Calculated properties

At the GW (G0W0@r2SCAN) level, Cu2Cs2SSe (Amm2) shows a calculated largest energy gap near the Fermi level of 2.585 eV and a calculated energy separation between the highest filled and lowest empty states of 2.585 eV.
According to PBEsol, Zn16CS15 (P3m1) (remark: doubtful) has a max. atomic spin moment ms of 0.054 Bohr magnetons.